Computed values

1. Sn3PtS6Se2 in Cm: r2SCAN+D3(BJ) ΔHf -0.53 eV atom⁻¹
2. ScTiH4 in R-3m: PET-MAD-S 1.6 (machine-learned potential) ΔHf -0.60 eV atom⁻¹
3. RuFeTe4 in P2/m: r²SCAN ΔHf -0.23 eV atom⁻¹
4. AuAg in Imma: GGA-PBE ΔHf -0.05 eV atom⁻¹ [experiment: Ag0.5Au0.5 (alloy, Fm-3m): formation enthalpy -0.95 kcal/mol (solid solution)]
5. CdBe2Ge2 in P4/nmm: r²SCAN ΔHf 0.30 eV atom⁻¹
6. NbReS2Se2 in Cm: DFT-LDA (remark: doubtful: it includes the strain energy of another functional's geometry) ΔHf -0.89 eV atom⁻¹
7. WC-type WN: r2SCAN+SOC ΔHf -0.13 eV atom⁻¹ [experiment: formation enthalpy -24.5 kJ/mol (δ, WC-type, 298 K)]
8. Sn3CdS4 in C2/m: SevenNet-0 (machine-learned potential) (remark: doubtful: it includes the strain energy of another functional's geometry) ΔHf -0.41 eV atom⁻¹
9. Heusler CrFe2Al: GGA-PBE (remark: doubtful: the cell isn't fully relaxed) ΔHf -0.15 eV atom⁻¹
10. MgSnO2 in P4mm: revTPSS (remark: doubtful: it includes the strain energy of another functional's geometry) ΔHf -1.85 eV atom⁻¹
11. La8Mn4O17 in C2: PBE+U ΔHf -3.26 eV atom⁻¹
12. Zr3C2N in P63/mcm: PET-OMat-S (machine-learned potential) ΔHf -1.11 eV atom⁻¹
13. NaSrNi2F7 in Imma: PBE+U ΔHf -2.99 eV atom⁻¹
14. K4PbTe3 in I4/mcm: DFT-LDA ΔHf -0.82 eV atom⁻¹
15. Cr4GaTlC2 in P-6m2: PET-OMat-S (machine-learned potential) ΔHf 0.01 eV atom⁻¹
16. ordered Cd0.5Zn0.5S0.75Se0.25 in P3m1: PBE+D3 (remark: doubtful: it includes the strain energy of another functional's geometry) ΔHf -0.73 eV atom⁻¹
17. PbHfCSn in Pmm2: r2SCAN+rVV10 (remark: doubtful: it includes the strain energy of another functional's geometry) ΔHf 0.32 eV atom⁻¹
18. ordered Mg0.6Zn0.4Se in Immm: GGA-PBEsol ΔHf -0.91 eV atom⁻¹
19. Na2ScTa2O8 in P4/mmm: r²SCAN (remark: doubtful: it includes the strain energy of another functional's geometry) ΔHf -2.41 eV atom⁻¹
20. VCrB7C in Pm: GGA-PBEsol ΔHf -0.24 eV atom⁻¹
21. SnP3 in R-3m: GGA-PBE ΔHf -0.03 eV atom⁻¹
22. CdVO3 in Cmcm, relaxed from Cmc2_1: GGA-PBEsol ΔHf -1.89 eV atom⁻¹
23. BiLaO3 in R3c: rSCAN (remark: doubtful: it includes the strain energy of another functional's geometry) ΔHf -2.53 eV atom⁻¹
24. GeSc2Se2Te2 in I-4m2: DFT-LDA ΔHf -0.98 eV atom⁻¹